Computed values

compound & symmetry & system & functional & result \\
\hline
trigonal LuAu3O6 (0001) surface & P3121 & slab: large & the study of adsorption in HSE06+D4 (starting from r2SCAN's structures) & OH adsorption energy (HSE06+D4) 2.31 eV \\
orthorhombic Pt3Sb2 & Ibam & spin-restricted & r2SCAN & volumetric mass density 14.25 g/cm^3; atomization energy per atom 4.81 eV/atom; D(E_F) 0.25 per eV per atom \\
Pt7Zn & Fm-3m & - & r2SCAN & mean atomic volume 15.0 A^3/atom \\
orthorhombic BaSrWO5 & Pnma & - & r2SCAN & incompressibility 97 GPa \\